Computed values

compound & symmetry & case & functional & remark & result \\
\hline
SnHf$_{2}$As$_{3}$ & P$\bar{4}$m2 & - & SCAN & - & heat of formation -0.6 eV/atom \\
WTa$_{5}$ & C2/m & - & optPBE-vdW & - & density of states N(E) averaged over approximately E$_{F}$ ± 0.4 eV 1.179 states/eV per atom \\
Rh$_{3}$BaB$_{2}$ & P6/mmm & +2% biaxial strain in the (0001) plane, other dimensions held & r²SCAN & without LO-TO splitting & ω$_{max}$(Γ) 521 cm^-1 \\
Tl$_{2}$NaKCl$_{4}$ & P2/m & - & MACE-MPA-0 (machine-learned potential) & - & frequency of the lowest Γ-point optical mode (negative values denote imaginary frequencies) 20.43 cm^-1 \\
Al$_{2}$SeS & P2/m & - & BLYP+D3(BJ) & - & direction-averaged hole mass m$_{h}$ (harmonic mean) 0.439 m₀; arithmetic mean of the Voigt and Reuss shear moduli 23.18 GPa; Young's modulus (Voigt–Reuss–Hill average) 58.62 GPa; maximum zone-centre vibrational frequency of the computational cell 484.9 cm^-1; Poisson's ratio (Voigt–Reuss–Hill average) 0.265 \\
Sc$_{2}$HgSe$_{2}$Te$_{2}$ & C2 & on the lattice of HgGa2Se2Te2 & HSE06 & without LO-TO splitting & ω$_{max}$(Γ) 306 cm^-1 \\
AlGa$_{3}$AsN$_{3}$ & Pm & - & MACE-MPA-0 (machine-learned potential) & - & frequency of the lowest Γ-point optical mode (negative values denote imaginary frequencies) 84.59 cm^-1 \\
V4N2AsSb & P-6m2 & - & HSE06 & - & theoretical bandgap 0.0 eV \\